According to r²SCAN+rVV10, tetragonal Ca₄GeSe₅ (I4) has a shear modulus G of 34.0 GPa, a Young's modulus of 83.5 GPa, a Poisson coefficient of 0.23, a crystallographic density D_x of 4.10 g/cm^3, a bulk modulus of elasticity of 51.5 GPa and a universal anisotropy of 0.74.
According to DFT (r2SCAN), Sc3Co2Ni (P4/mmm) has a Sc 3d contribution to N(E_F) in states per eV per Sc atom of 0.32, a Co 3d contribution to N(E_F) in states per eV per Co atom of 0.12 and a Ni 3d contribution to N(E_F) in states per eV per Ni atom of 0.25.
At the r²SCAN+rVV10 shifted to the HSE06 gap level, tetragonal CdKRbCl₄ (I4mm) shows a refractive index n (λ → ∞) of 1.66, an electronic contribution to the dielectric constant of 2.74, a refractive index n (λ = 589 nm) of 1.68, a zero-frequency electronic birefringence Δn(0) of 0.003, a birefringence Δn at 589 nm of 0.003 and a V_d of 39.
According to DFT (r2SCAN), SrPt3Ga4 (P4/mmm) has an atomic volume of 19 Å^3/atom.
At the DFT (r2SCAN) level, orthorhombic Pd₈Mg₂Sb (Immm) shows an imaginary part of the interband dielectric function at 3 eV of 9.7 and an imaginary part of the interband dielectric function at 5 eV of 5.1.
At the DFT (r2SCAN) level, orthorhombic Ti₇P₂S₂ (Imm2) shows a sulfur electric field gradient (V_zz) of -2.99 ×10²¹ V/m², an EFG asymmetry parameter η at the S site of 0.98, a magnitude of the S quadrupole coupling constant of 5.03 MHz and a highest-frequency S NQR line of 2.89 MHz.
At the DFT (r2SCAN) level, tetragonal Ag₂LaBa (P4/mmm) shows a barium electric field gradient (V_zz) of -6.57 ×10²¹ V/m², an EFG asymmetry parameter η at the Ba site of 0.00, a magnitude of the Ba quadrupole coupling constant of 37.5 MHz, a highest-frequency Ba NQR line of 18.7 MHz, a lanthanum electric field gradient (V_zz) of 5.05 ×10²¹ V/m² and an EFG asymmetry parameter η at the La site of 0.00.
At the r²SCAN+rVV10 level, monoclinic C₇H₇BrO₂ (P2₁) shows an avg. Bader charge (C) of 0.27 e, an avg. Bader charge (H) of 0.08 e, an avg. Bader charge (O) of -1.16 e and an avg. Bader charge (Br) of -0.16 e.
At the r²SCAN+rVV10 level, the 119Sn Mössbauer parameters of monoclinic SnHgCu₂Te₂Se₂ (C2) shows a Sn Mössbauer isomer shift with respect to CaSnO₃ or SnO₂ of 2.02 mm/s, a nuclear quadrupole splitting of Sn of 0.20 mm/s, a tin electric field gradient (V_zz) of -2.41 ×10²¹ V/m² and an EFG asymmetry parameter η at the Sn site of 0.03.
At the DFT (r2SCAN) level, monoclinic AsP₂BrO₈ (C2/m) shows an atomic volume of 14 Å^3/atom.
According to DFT (r2SCAN), monoclinic Ga₂Ba₂Ge₂P (C2/m) has an intraband plasma frequency of 2.95 eV, a Fermi-surface rms average of v_F of 6.32 ×10⁵ m/s, a ρ·λ of 40.1 ×10⁻¹⁶ Ω m², a plasma frequency along the direction where it is lowest of 1.23 eV, a ħω_p (max) of 4.73 eV and a figure of merit ρλ along the optimal transport axis of 17.1 ×10⁻¹⁶ Ω m².
According to DFT (r2SCAN), rhombohedral Au₂SrLi₂Sb₂ (R3̄m) has a calculated energy gap of 0.0 eV.
At the r²SCAN+U level, monoclinic Ti₄Cr₂Ra₂O₁₃ (C2/m) shows a Ti–O nearest-neighbor distance of 1.77 Å, a Cr–O nearest-neighbor distance of 1.95 Å and a Ra–O nearest-neighbor distance of 2.74 Å.
According to DFT (r2SCAN), orthorhombic Ni₅HfP₄ (Immm) has an average QTAIM atomic volume of Hf of 12.7 Å3, an average QTAIM atomic volume of Ni of 11.6 Å3 and an average QTAIM atomic volume of P of 15.8 Å3.
At the DFT (r2SCAN) level, monoclinic ZnCoY₃ (C2/m) shows an average local spin moment of cobalt inside atom-centered spheres of 1.14 Bohr magnetons.
According to DFT (r2SCAN), rhombohedral Sn₂Rh₃Mg₂ (R3m) has an optical reflectivity R at 450 nm of 43 %, an optical reflectivity R at 550 nm of 55 %, an optical reflectivity R at 633 nm of 60 % and an optical reflectivity R at 650 nm of 61 %.
According to DFT (r2SCAN), orthorhombic Pd₄FeTi (Cmmm) has a real part of the relative permittivity at 633 nm of -2.0 and a dielectric loss factor ε″ at 633 nm wavelength of 29.
According to DFT (r2SCAN), orthorhombic ZnSr₂Ba₈ (Immm) has an avg. Bader charge (Ba) of 0.41 e, an avg. Bader charge (Sr) of -0.68 e and an avg. Bader charge (Zn) of -1.89 e.
According to DFT (r2SCAN), orthorhombic InZn₂Zr₆ (Immm) has a density of states at the Fermi level of 0.86 per eV per atom.
At the DFT (r2SCAN) level, monoclinic GaMgSr (C2/m) shows a magnitude of the Mg quadrupole coupling constant of 3.90 MHz, a highest-frequency Mg NQR line of 1.05 MHz, a gallium electric field gradient (V_zz) of -2.43 ×10²¹ V/m², an EFG asymmetry parameter η at the Ga site of 0.65, a magnitude of the Ga quadrupole coupling constant of 10.1 MHz and a highest-frequency Ga NQR line of 5.38 MHz.
According to DFT (r2SCAN), tetragonal ZnPt₅Ta₄ (P4/mmm) has a DOS at the Fermi level (SOC included) of 0.37 per eV per atom and an atomisation energy per atom including spin-orbit effects of 6.41 eV/atom.
According to DFT (r2SCAN), tetragonal PaCoON (P4/mmm) has a calculated SOC-corrected band gap of 0.00 eV.
According to DFT (r2SCAN), Nb4C2AsS (P-6m2) has a 400–700 nm absorption cross section per volume of a sphere in water in the small-particle limit of 17 μm²/μm³ and a 700–1350 nm absorption cross section per volume of a sphere in water in the small-particle limit of 4.6 μm²/μm³.
At the hybrid DFT (HSE06) level, orthorhombic AlAuSe₂ (Ibam) shows a calculated minimum direct band gap of 2.15 eV, a calculated SOC-corrected band gap of 1.90 eV and a calculated minimum direct band gap with spin-orbit coupling of 1.99 eV.
According to DFT (r2SCAN), tetragonal Zn₄Cu₁₅Ge (P4/mmm) has a real part of the relative permittivity at 633 nm of -15 and a dielectric loss factor ε″ at 633 nm wavelength of 6.4.
According to DFT (r2SCAN), Ca5Rh2 (C2/c) has a number of electrons in occupied 4d states per Rh atom of 9.1 and a DOS-weighted average of E − E_F over occupied Rh 4d states of -1.67 eV.
According to r²SCAN+rVV10, CsKAgSb (P21/m) has a shear modulus G of 9.0 GPa, a Young's modulus of 23.3 GPa, a Poisson coefficient of 0.30, a crystallographic density D_x of 4.53 g/cm^3, a bulk modulus of elasticity of 19.6 GPa and a universal anisotropy of 2.0.
According to DFT (r2SCAN), orthorhombic RuSeS (Pmn2₁) has a ΔE_hull of 44 meV atom⁻¹, an atomization energy per atom of 4.50 eV/atom and a crystallographic density D_x of 6.96 g/cm^3.
According to r²SCAN + spin-orbit coupling, hexagonal Fe₃Mn₃MgP₄ (P6̄m2) has a magnetocrystalline anisotropy constant of 0.93 MJ/m³ and a MCA energy of 0.14 meV per magnetic atom.
At the r²SCAN+U level, orthorhombic Np₂ScNaO₈ (Cmmm) shows a magnitude of m_s(Np) with SOC of 0.88 Bohr magnetons.
At the DFT (r2SCAN) level, triclinic Ta₂InBiO₈ (P1̄) shows an avg. Bader charge (Bi) of 2.06 e, an avg. Bader charge (In) of 2.03 e, an avg. Bader charge (Ta) of 3.03 e and an avg. Bader charge (O) of -1.27 e.
At the DFT (r2SCAN) level, monoclinic In₄Ag₂La₃ (C2/m) shows an atomic volume of 27 Å^3/atom.